Simulation summary

Task: estimate the r²SCAN result for Mo2Rh9Pd (P4/mmm).
Answer: formation energy -0.16 eV per atom

Task: estimate the r2SCAN+U result for Cu2Fe3Nb(PO4)6 (P1).
Answer: elastic constant (C11) 167 GPa, elastic constant (C12) 114 GPa, elastic constant (C13) 81.0 GPa, elastic constant (C22) 202 GPa, elastic constant (C23) 92.1 GPa and elastic constant (C33) 182 GPa